First-principles data

## organosilica glass (SiCOH) with Si:CH3 = 3:2 (model composition Si₂₇C₁₈O₄₅H₅₄), reaction Si-CH3 + NH3 → Si-NH2 + CH4 of one molecule with one Si-CH3 bond, for one 1.83 Å Si–C bond selected for low transition-state energy, attacked Si coordinated by 3 O and 1 C, leaving C by 3 H and 1 Si, at 110°, 110° and 112° to the breaking bond
transition-state theory on r2SCAN+rVV10 results
remark: not checked against measurements; the glass is a bond-switching model; no tunnelling or back reaction
log10 of the prefactor in s⁻¹ (including the zero-point term, 900 °C): 14.2

## hydrogenated a-SiCN containing 39 atom % H (Si₃₆N₂₂C₂₈H₅₄ supercell), reaction Si-N + H2 → Si-H + H-N of one molecule with one Si-N bond, at one 1.75 Å bond chosen for its low-energy transition state, attacked Si coordinated by 2 N and 2 C, leaving N by 1 H and 2 Si at 108° and 115° to that bond
transition-state theory on r2SCAN+rVV10 results
remark: not checked against measurements; the glass is a bond-switching model; the highest of 2 saddles; the attacked bond doesn't fully break; no tunnelling or back reaction
log10 of the prefactor in s⁻¹ (including the zero-point term, 25 °C): 9.4
log10 of the rate constant in s⁻¹ (once the molecule is beside the bond, 400 °C): -3.3
log10 of the rate per bond in s⁻¹ (in equilibrium with the gas at 1 bar, 400 °C): -6.0
log10 of the prefactor in s⁻¹ (including the zero-point term, 400 °C): 9.3
log10 of the rate constant in s⁻¹ (once the molecule is beside the bond, 900 °C): 1.9
log10 of the rate per bond in s⁻¹ (in equilibrium with the gas at 1 bar, 900 °C): -0.8